Calculated properties

DFT-PBEsol run on HgIn (R-3m, no. 166), +1.2% isotropic strain within the (0001) plane finished: DOS within ~0.2 eV of EF = 0.415 states/eV per atom, average band velocity magnitude at EF = 12.79 10⁵ m/s, mean in-plane stress σ∥ (positive = tensile) = 0.673 GPa